First-principles data

We ran HSE06 on r²SCAN+rVV10 geometries on a stack of MoSe2, WSe2 and MoSe2 (bottom to top) in AbA CaC AbA stacking (sites lettered from the bottom, anions in capitals, strained to a common lattice) (remark: not checked against measurements) and found that its CBM weight on layer 2 from the bottom is 0.00 % and its CBM weight on layer 3 from the bottom is 50 %.